Simulation summary

According to r2SCAN+U, CuMoO₃F₂ in P2₁/m has a nearest neighbours (Mo–O) of 1.73 Å, a nearest neighbours (Cu–O) of 1.90 Å and a nearest neighbours (Cu–F) of 1.93 Å.
At the r2SCAN+rVV10 level, Nb₂IrS₆ in C2/m shows a nearest neighbours (Nb–S) of 2.37 Å and a nearest neighbours (Ir–S) of 2.41 Å.